Q: What does PBEsol on HSE06 geometries give for Co on Ge's site in rutile GeO2 (P42/mnm) (charge 0, spin 1/2, about D2h symmetry, nucleus: O with 2 Ge at 1.86 to 1.91 Å and 1 Co at 1.87 Å, 1.87 Å from the atom with the most spin, mean of 4 alike)?
A: The isotropic ¹⁷O hyperfine coupling a is -2.43 MHz, the axial ¹⁷O hyperfine coupling b (A∥ = a + 2b) is 5.04 MHz, the quadrupole coupling eQVzz/h of ¹⁷O is 8.01 MHz and the net spin on the atom (in its Voronoi cell) is 0.036 electrons.